Calculated properties

WHfLi2O6 (space group #83)
functional: DFT-r2SCAN
remark: doubtful: it includes the strain energy of another functional's geometry
formation energy: -2.7 eV/atom